Simulation summary

N on O's site near the interface of amorphous HfO2 on amorphous In3GaZn2O8, 0.5 Å into the amorphous HfO2 from interface 1, at a site bonded to 2 Hf + 1 In + 1 Zn by TASK (remark: one site in one model; a metastable level in HSE06; includes a wider rearrangement of the stack; not converged with the cell's size; the same calculation in HSE06 missed its lab check) → thermodynamic charge-state transition energy (+4/+3) measured from the valence band top of amorphous In3GaZn2O8 0.55 eV, thermodynamic charge-state transition energy (+4/+2) measured from the valence band top of amorphous In3GaZn2O8 0.07 eV, thermodynamic charge-state transition energy (+2/+1) measured from the valence band top of amorphous In3GaZn2O8 0.70 eV